DFT results

formula & symmetry & system & theory & result \\
\hline
MgTiTeO6 & P-31c & - & r²SCAN & per-axis rms displacement of Mg atoms from equilibrium at 298 K 0.085 angstrom; per-axis rms displacement of Ti atoms from equilibrium at 298 K 0.074 angstrom; per-axis rms displacement of Te atoms from equilibrium at 298 K 0.060 angstrom; per-axis rms displacement of O atoms from equilibrium at 298 K 0.075 angstrom \\
AgCuO4V & I-4 & at a temperature of 300 K & r²SCAN & median mean free path (MFP) of heat-conducting phonons 6.7 nm; median velocity of the phonons responsible for heat conduction 1.8 km/s; median lifetime of the phonons responsible for heat conduction 2.8 ps \\
Ba3Hf2O5S2 & I4/mmm & at a temperature of 600 K & r²SCAN & third- to second-order force ratio F_3/F_2 in percent at classical thermal displacements 20; percentage contribution of four-phonon processes to the scattering of heat-carrying phonons 17; percentage contribution of tunneling to thermal conductivity 15 \\
Li2BaSiO4 & P63cm & - & r²SCAN & max. polar LO freq. 988 1/cm \\
alpha-TeO2 & P41212 & - & r²SCAN & hole polaron binding energy (Fröhlich model) 219 meV; Fröhlich polaron binding energy E_p (electron) 145 meV \\
calcium triphosphide (CaP3) & P-1 & positive charge carriers (holes) & HSE06+SOC & peak thermoelectric power factor per relaxation time at room temperature 5.4 ×10¹⁰ W/(m K² s); peak thermoelectric power factor per relaxation time at 600 K 18 ×10¹⁰ W/(m K² s); peak thermoelectric power factor per relaxation time at 900 K 31 ×10¹⁰ W/(m K² s) \\
AgHg2InSe4 & Cm & - & r2SCAN+rVV10 & ΔE_f -0.35 eV per atom \\
CrCu2O4Sc & P-3m1 & at a temperature of 300 K & r2SCAN+U & median mean free path (MFP) of heat-conducting phonons 99 nm; median velocity of the phonons responsible for heat conduction 3.9 km/s; median lifetime of the phonons responsible for heat conduction 26 ps \\